Calculated properties

Pb$_{5}$Cu$_{2}$Se$_{6}$ [R$\bar{3}$m, rhombohedral]
functional: HSE06 hybrid DFT
net magnetic moment μ: 0.00 μ_B/atom

V2FeNiGe2 [P-4m2]
functional: r2SCAN meta-GGA
bulk elastic modulus: 187 GPa

RuN$_{3}$F$_{2}$ [P$\bar{1}$, triclinic]
functional: r2SCAN+rVV10
G-modulus: 11 GPa
E-modulus: 28 GPa

Pb$_{3}$WO$_{6}$ [R3, rhombohedral]
functional: HSE06 hybrid DFT
formation energy per atom: -1.49 eV per atom

BiZn(OH)Te2·5H2O [Cm]
functional: HSE06 hybrid DFT
computed band gap: 1.73 eV

BiScSe [P4/nmm, tetragonal]
functional: r2SCAN+rVV10
degree of current spin polarization (negative when minority-spin dominated): 0.00 %
RMS Fermi velocity v$_{F}$,rms: 7.30 10⁵ m/s
lowest Drude plasma frequency in any crystal direction: 1.44 eV
resistivity–MFP product: 15.3 10⁻¹⁶ Ω m²
ρλ along the best axis: 10.6 10⁻¹⁶ Ω m²
resistivity–mean free path product along the least favorable axis: 134.3 10⁻¹⁶ Ω m²

MgGa2SiAs4 [P2221], (120) surface
functional: r2SCAN+rVV10
surface energy γ: 0.79 J/m2

CsYNi$_{4}$Hf$_{4}$Te$_{10}$ [Cm, monoclinic]
functional: r2SCAN meta-GGA
formation energy per atom: -0.95 eV per atom

ScIn$_{4}$S$_{7}$ [C2/m, monoclinic]
functional: r2SCAN+rVV10
mass density: 4.53 g/cm^3
energy above the convex hull of competing phases: 94 meV per atom
cohesive energy E$_{c}$: 4.00 eV per atom
D(E$_{F}$): 0.27 per eV per atom

Li$_{2}$PdSi [P6$_{3}$/mmc, hexagonal]
functional: r2SCAN meta-GGA
mass density: 3.95 g/cm^3
energy above the convex hull of competing phases: 122 meV per atom
cohesive energy E$_{c}$: 3.41 eV per atom
D(E$_{F}$): 0.51 per eV per atom

lithium nitrate (LiNO3) [R-3c, No. 167]
functional: Meep, on r2SCAN with the gap of HSE06
WGP ER (λ = 193 nm): 14.9 dB
wire-grid polarizer transmittance at 193 nm: 41 %

KSr3Ta4O12 [P4/mmm]
functional: r2SCAN meta-GGA
absolute reflectance anisotropy between polarizations at 633 nm: 3 points
⟨ε$_{2}$^inter⟩ (λ = 800–2500 nm): 0.3
volume-normalized absorption cross-section of a small spherical particle in water, averaged over λ = 700–1350 nm: 55.8 μm² per μm³
volume-normalized absorption cross-section of a small spherical particle in water, averaged over λ = 400–700 nm: 9.3 μm² per μm³

ScOs$_{2}$B [Cmcm, orthorhombic]
functional: Meep, on r2SCAN
WGP ER (λ = 365 nm): 48.8 dB
wire-grid polarizer transmittance at 365 nm: 60 %

Tl$_{2}$Sb$_{2}$O(PO$_{4}$)$_{2}$ [Pbcn, orthorhombic]
functional: r2SCAN meta-GGA
net magnetic moment μ: 0.00 μ_B/atom

Sr$_{3}$NiO$_{4}$ [Cmcm, orthorhombic]
functional: r2SCAN+rVV10
G-modulus: 36 GPa
E-modulus: 96 GPa

NH4LiZnBr4 [Pna21]
functional: r2SCAN meta-GGA
G-modulus: 4 GPa
E-modulus: 10 GPa

Ac$_{4}$As$_{3}$ [Pm$\bar{3}$m, cubic]
functional: r2SCAN meta-GGA
Allen–Dynes logarithmic average frequency: 9.8 meV
twice the first moment of the Eliashberg function α²F(ω) in r2SCAN: 35 meV²

HgCo$_{2}$O$_{4}$ [Fd$\bar{3}$m, cubic], temperature: 300
functional: Boltzmann equation in r2SCAN+U
average lattice thermal conductivity at 300 K (r2SCAN+U): 11.1 W/m·K
lattice thermal conductivity along the least conductive direction at 300 K (BTE, r2SCAN+U): 11.13 W/m·K
ratio of maximum to minimum directional lattice thermal conductivity at 300 K from the Boltzmann transport equation with r2SCAN+U: 1.00
average frequency-normalised phonon broadening at 300 K from r2SCAN+U Boltzmann transport calculations: 1.27 %
κ$_{C}$/(κ$_{P}$ + κ$_{C}$) at T = 300 K (r2SCAN+U phonon BTE): 5.19 %

NaAgAl$_{3}$Si [P4/nmm, tetragonal], (001)-oriented surface
functional: r2SCAN meta-GGA
surface energy γ: 0.28 J/m2

Rb$_{3}$AgAu$_{3}$ [Cmcm, orthorhombic]
functional: r2SCAN+rVV10
resistivity–MFP product: 32.8 10⁻¹⁶ Ω m²
ρλ along the best axis: 17.8 10⁻¹⁶ Ω m²
resistivity–mean free path product along the least favorable axis: 76.0 10⁻¹⁶ Ω m²
degree of current spin polarization (negative when minority-spin dominated): 0.00 %

Hf$_{2}$As$_{3}$ [P4/nmm, tetragonal]
functional: r2SCAN+rVV10
degree of current spin polarization (negative when minority-spin dominated): 0.00 %
RMS Fermi velocity v$_{F}$,rms: 9.37 10⁵ m/s
lowest Drude plasma frequency in any crystal direction: 0.86 eV
resistivity–MFP product: 20.6 10⁻¹⁶ Ω m²
ρλ along the best axis: 13.9 10⁻¹⁶ Ω m²
resistivity–mean free path product along the least favorable axis: 430.5 10⁻¹⁶ Ω m²

Sr$_{3}$Mg$_{6}$Sn$_{2}$Si$_{3}$ [P6$_{3}$/m, hexagonal]
functional: r2SCAN meta-GGA
formation energy per atom: -0.37 eV per atom

CuScTe$_{2}$ [I$\bar{4}$2d, tetragonal]
functional: HSE06+D3
remark: without LO-TO splitting
highest optical phonon frequency at Γ: 259 cm^-1

Ta$_{2}$Te$_{3}$ [C2/m, monoclinic]
functional: rev-vdW-DF2
mass density: 9.43 g/cm^3
energy above the convex hull of competing phases: -9 meV per atom
D(E$_{F}$): 0.48 per eV per atom